bare Ir(111) substrate, ordered monolayer of the thiol C18H38S (R-SH → RS* + ½ H2, R = octadecyl), 3.93 molecules per nm², 1 per cell / r2SCAN+rVV10 on rev-vdW-DF2 geometries (remark: not checked against measurements; a thicker slab probably binds a little more strongly) / reaction energy per molecule relative to the uncoated surface and gas-phase molecules (negative = favorable) -3.43 eV
bare (111)-oriented Cu2O surface, ordered monolayer of the amine C18H39N (R-NH2 → RNH2*, R = octadecyl), 4.84 molecules per nm², 3 per cell / optB88-vdW on rev-vdW-DF2 geometries (remark: not checked against measurements; a non-stoichiometric surface may be more stable; not every molecule is bonded to the surface; includes a rearrangement of the surface) / reaction energy per molecule relative to the uncoated surface and gas-phase molecules (negative = favorable) -3.37 eV
bare Mo(110) substrate, ordered monolayer of the alkyne C20H38 (R-C≡CH → RCC* + ½ H2, R = octadecyl), 4.77 molecules per nm², 1 per cell / rev-vdW-DF2 (remark: not checked against measurements) / reaction energy per molecule relative to the uncoated surface and gas-phase molecules (negative = favorable) -4.83 eV / area-normalised energy of reaction between the uncoated substrate and the vapour (negative when exothermic) -23.0 eV/nm² / work function of the unfunctionalized surface 4.82 eV
adsorbate-free monoclinic HfO2(001) surface, ordered monolayer of the amine C4H11N (R-NH2 → RNH2*, R = butyl), 3.79 molecules per nm², 1 per cell / rev-vdW-DF2 (remark: not checked against measurements) / reaction energy per molecule relative to the uncoated surface and gas-phase molecules (negative = favorable) -1.82 eV / area-normalised energy of reaction between the uncoated substrate and the vapour (negative when exothermic) -6.9 eV/nm²